Crystal & Symmetry & Theory & Field gradient Vzz (K) [×10²¹ V/m²] & Field gradient's asymmetry (K) & Quadrupole coupling size (K) [MHz] & Highest NQR line (K) [MHz] & Field gradient Vzz (S) [×10²¹ V/m²] & Field gradient's asymmetry (S) \\
\hline
K$_3$Fe(SO$_4$)$_3$ & R$\bar{3}$ & r²SCAN+U & 1.78 & 0.20 & 2.59 & 1.31 & -2.91 & 0.94 \\